compound	symmetry	theory	result	experiment
Ti2GeC MAX phase	-	vdW-DF3-opt2	E_f -0.88 eV/atom	-
α-Zn3P2	P42/nmc	revPBE	a-axis length 8.183 angstrom; c 11.551 angstrom	a = 8.11, c = 11.47 Å (Zn3P2 type)